First-principles data

formula  space group  functional  resistivity ρ_a at T = 300 K [micro-ohm cm]  ρ (I ∥ c) at 300 K [micro-ohm cm]
WCoP₂  P6₃/mmc, no. 194  PBEsol with spin–orbit coupling  30  21